First-principles data

r2SCAN with semicore states run on amorphous In-Ga-Zn-O (In:Ga:Zn = 1:3:2), O atom (bonded to 1 In, 2 Ga and 1 Zn at 1.88 to 2.28 Å), quenched, defect-free, sample ID 3 (remark: such values missed their lab check; a learned potential made the glass) finished: oxygen-17 quadrupolar coupling C_Q = 1.97 MHz
r2SCAN+rVV10 run on a free-standing (001) film of 6 cation layers cut from monoclinic (P21/c) Hf0.5Zr0.5O2, Hf and Zr in alternate planes, with 2 HCl taken up on each face per 27 Å² cell (remark: not checked against measurements; sensitive to the arrangement of H) finished: average nearest-neighbour bond length in cation plane 1 starting from the higher-vacuum-level face = 2.191 Å, average nearest-neighbour bond length in cation plane 2 starting from the higher-vacuum-level face = 2.130 Å, average nearest-neighbour bond length in cation plane 3 starting from the higher-vacuum-level face = 2.132 Å, average nearest-neighbour bond length in cation plane 4 starting from the higher-vacuum-level face = 2.132 Å, average nearest-neighbour bond length in cation plane 5 starting from the higher-vacuum-level face = 2.130 Å, average nearest-neighbour bond length in cation plane 6 starting from the higher-vacuum-level face = 2.189 Å